formula, symmetry, functional, energy spacing of the two uppermost valence bands [eV]
Br4 I2 K2 Zr1, "C2/m, No. 12", r2SCAN+rVV10, 0.00